| crystal | space group | case | method | result |
|---|---|---|---|---|
| monoclinic InScO₃ (100) | C2/m, No. 12 | 17.5-Å-thick slab | PBE | surface energy 0.81 J/m2 |
| R8 germanium | - | manganese at a substitutional site (site 1 of 2), biaxial ε∥ = +2.4% on (0001), 12.5% Mn | PBE | density of states within about 0.4 eV of the Fermi level 0.455 states/eV per atom; spin polarisation near the Fermi level -21.86 %; net spin moment of the cell 0.586 μB; largest spin moment on one atom 0.621 μB |